First-principles data

Within r2SCAN, Pa3P4 (space group I-43d) is found to have an imaginary part of the dielectric constant due to interband transitions at 3 eV of 15 and an imaginary part of the dielectric constant due to interband transitions at 5 eV of 11.